Simulation summary

## CoNiB2 in Pm, no. 6
SevenNet-l3i5 (machine-learned potential) results
energy relative to the composition-weighted average of NiB and CoB in their Cmcm forms: 23.68 meV/atom